Computed values

| Crystal | System | Theory | Remark | Quadrupole coupling C_Q of ⁶⁷Zn [MHz] |
|---|---|---|---|---|
| InGaZnO4 in a low-density amorphous state at 5.53 g/cm³ | Zn atom (bonded to 4 O; 4.00 Å from the defect) at an O vacancy (charge 0; the missing O was bonded to 1 In, 1 Ga and 1 Zn; nearest metals Zn at 1.4 Å, Ga at 1.7 Å, In at 1.9 Å, Zn at 2.8 Å and Zn at 3.4 Å) | LAK on r²SCAN geometries | such values missed their lab check; a learned potential made the glass | 23.9 |